Calculated properties

La4Ni2Ru in I-42d was studied in r2SCAN+rVV10, where its shear modulus equals 12 GPa and its Young's modulus equals 34 GPa. Fe13Pb3 in Pm-3m was studied in DFT (r2SCAN), where its shear modulus equals 34 GPa and its Young's modulus equals 94 GPa.